{"compound": "monolayer ZrS2 on a polar monolayer of α-In2Se3-type Ga2Se3", "system": "1×1 on 1×1 cells, the polar layer strained to fit, as the polar layer's dipole switches from away from ZrS2 to toward it", "method": "optB86b-vdW", "remark": "not checked against measurements; rough, as the gap is nearly or fully closed; sensitive to the choice of valence shells", "area-normalised change in total energy [meV/Å²]": -1.19}